DFT results

reaction Ti(N(CH3)2)2Cl2* → Ti(CH3NCH2)(N(CH3)2)Cl2* + H* on Si-terminated C54-TiSi2(111) precovered with 17.6 Ti per nm², supercell area of 1.36 nm² / optB88-vdW//rev-vdW-DF2 (remark: the same calculation in rev-vdW-DF2 missed its lab check on clean surfaces' barriers) / E$_{TS}$ relative to the gas-phase reactant -4.16 eV / ΔΔE_TS (covered − clean, each vs. gas phase) -3.70 eV
dissociation of adsorbed CH$_3$OH into adsorbed CH$_2$OH and H on Ru(10-15) with 1.8 preadsorbed Cp ligands per nm², supercell area of 1.69 nm² / optB88-vdW//rev-vdW-DF2 (remark: the same calculation in rev-vdW-DF2 missed its lab check on clean surfaces' barriers; the barrier may be too high, as the path starts above the reactants' lowest state; any barrier to entering the layer is left out) / E$_{TS}$ relative to the gas-phase reactant -0.06 eV
reaction Co(Me-amd)2* → Co(CH3NC(CH3)NCH2)(Me-amd)* + H* on Co/Si-terminated CoSi(100) precovered with 2.6 N(CH3)2 per nm², 1.56 nm² cell, Me-amd: N,N'-dimethylacetamidinate / RPBE//rev-vdW-DF2 / E$_{TS}$ relative to the gas-phase reactant 2.11 eV
surface reaction IrCl3* → IrCl2* + Cl* over IrSi(011), Si-terminated, axes b < a < c, with a preadsorbed I density of 8.3 per nm², periodic surface cell of 1.57 square nanometres / r²SCAN+rVV10//rev-vdW-DF2 (remark: the same calculation in rev-vdW-DF2 missed its lab check on clean surfaces' barriers; the layer rearranges into a higher form than its reference, and a lower one may exist; any barrier to entering the layer is left out; only an estimate, as no saddle converged) / E$_{TS}$ relative to the gas-phase reactant -2.36 eV